r²SCAN+rVV10 run on LiAg2IrF8 (P2/m) finished: distance to the next valence band of its spin = 0.00 eV
r2SCAN run on Rb3Ba2PaO6 (C2/m) finished: distance to the next valence band = 0.05 eV
r²SCAN+rVV10 run on Bi2In2Se5 (P-3m1) finished: colour CIELAB (L*) = 75, colour CIELAB (a*) = 1, colour CIELAB (b*) = 0.00, colour CIELAB (C*) = 1
r2SCAN run on Mg2CoH5 (P4/nmm) finished: field gradient Vzz (Co) = -7.81 ×10²¹ V/m², field gradient's asymmetry (Co) = 0.00, quadrupole coupling size (Co) = 79.3 MHz, highest NQR line (Co) = 17.0 MHz
r²SCAN+rVV10 run on Ba7SbS5 (Cmcm) finished: formation energy = -2.12 eV/atom
r2SCAN run on BaSrIn (I4mm) finished: site moments (Ba) = 0.06 μB, site moments (Sr) = 0.03 μB, site moments (In) = -0.04 μB
r2SCAN run on LaCu3Si2 (C2/m) finished: shear modulus = 55.1 GPa, Young's modulus = 142 GPa, Poisson ratio = 0.29, density = 6.53 g/cm³, hydrostatic bulk modulus = 113 GPa, universal anisotropy index = 0.68
r2SCAN run on Ba3PtGa2 (C2/c) finished: volume = 33.3 Å³/atom